Calculated properties

HfRhPdSn in F-43m, on the lattice of HfRhNiSn | HISS (remark: without LO-TO splitting) | top optical phonon: 185 cm-1
hcp Au in P6₃/mmc, uniaxial strain ∥ [11-20]: +1% | EAM (force field) (remark: without LO-TO splitting) | top optical phonon: 129 cm-1